DFT results

C7H4BrNO (P21), at 2 GPa; HSE06+D3; distance from carbon to the furthest atom in its first coordination sphere: 1.429 Å; relative volume variation: -12.40 %
C28H24N2O4S4 (P-1), at 1 GPa; r2SCAN+D3(BJ); distance from carbon to the furthest atom in its first coordination sphere: 1.480 Å
C32H16O6 (P2_1/c), at 3 GPa; r2SCAN+D3(BJ); distance from carbon to the furthest atom in its first coordination sphere: 1.466 Å; relative volume variation: -13.12 %
C4H6N2O4 (P-1), at 3 GPa; r2SCAN+D3(BJ); distance from carbon to the furthest atom in its first coordination sphere: 1.526 Å; relative volume variation: -11.08 %
C8H10N2O6 (P1); HSE06+D3; distance from carbon to the furthest atom in its first coordination sphere: 1.320 Å
carbon dioxide (CO2) (Pbcn), -2.25% biaxial strain in the (100) plane; HSE06+D3; distance from carbon to the furthest atom in its first coordination sphere: 1.162 Å
C4H5BrN2O (P-1); HSE06+D3; distance from carbon to the furthest atom in its first coordination sphere: 1.472 Å
C6H6F8O6 (C2/c), at 4 GPa; rVV10; distance from carbon to the furthest atom in its first coordination sphere: 1.381 Å; relative volume variation: -14.49 %
orthorhombic AgCNS, -1% uniaxial strain along [001]; r2SCAN meta-GGA; distance from carbon to the furthest atom in its first coordination sphere: 1.173 Å; mean lateral strain ε_lat: 0.261 %
GeSiCSn (I2_12_12_1), +1% uniaxial strain along [010]; HSE06 hybrid DFT; distance from carbon to the furthest atom in its first coordination sphere: 1.931 Å; mean lateral strain ε_lat: -0.280 %
TaSc2C2 (C2/c), -1% biaxial strain in the (001) plane; r2SCAN meta-GGA; distance from carbon to the furthest atom in its first coordination sphere: 2.350 Å; εzz (z normal to the (001) plane): 0.417 %
C6H4BrNO (P21), at 4 GPa; HSE06+D3; distance from carbon to the furthest atom in its first coordination sphere: 1.410 Å; relative volume variation: -21.56 %